Computed values

Task: estimate the HSE result for orthorhombic Ba2MnTe3 in Pnma.
Answer: theoretical minimum direct energy gap 2.09 eV and theoretical E_gap with SO coupling 1.96 eV

Q: What does HSE give for tetragonal Cu2MgSnTe4 in I-42m?
A: The theoretical E_g is 0.89 eV.